trigonal WTiMo₂S₈ (tungsten titanium molybdenum sulfide) (P3m1, trigonal) / MGGAC / average DOS within approximately ±0.4 eV of the Fermi level: 0.139 states/eV per atom
rhombohedral K₃Ag₃As₂ (potassium silver arsenide) (R-3m, rhombohedral) / GGA-PBEsol / harmonic average of the effective mass of holes over crystal directions: 0.492 mₑ / VRH shear modulus G: 12.02 GPa / VRH-averaged elastic modulus E: 31.36 GPa / elastic constant C11: 46.42 GPa / elastic constant C12: 13.66 GPa / elastic constant C13: 17.69 GPa
Sb₆S₄Te₅, 2D form / HSE12 (remark: doubtful) / ionization energy: 5.5 eV
tetragonal Sc-Pd-Ag compound Sc₄PdAg₃ (P4/mmm, tetragonal) / r2SCAN meta-GGA / atomic volume: 19 Å^3/atom
monoclinic V-Cr-W compound V₃Cr₃W₂ (C2, monoclinic) / GGA-PBEsol (remark: doubtful: it relaxed to a cell whose proportions differ from the given one's by over 8%) / ΔHf: 0.0 eV atom⁻¹
monoclinic MgBeCd₂Te₄ (magnesium beryllium cadmium telluride) (Cm, monoclinic), (010) surface plane, d_slab = 8.8 Å / PET-OMat-S (machine-learned potential) / surface formation energy: 0.2 J/m2
monoclinic Ag₂HgSnSSe₃ (Cm, monoclinic), Cd_Hg center, 1 in every 4 substituted / r2SCAN meta-GGA / substitution energy E_sub: -1.0 eV
monoclinic Hf₃ZrC₃N (Cm, monoclinic), S_N center (next to 3 Hf and 3 Zr), 1 in every 6 substituted / r2SCAN meta-GGA / cell length a: 5.712 Å / unit cell dimension b: 3.298 Å / unit cell dimension c: 21.62 Å / ⟨d⟩ from the doped site to its 6 NNs: 2.522 Å / volume change per atom: 1.946 %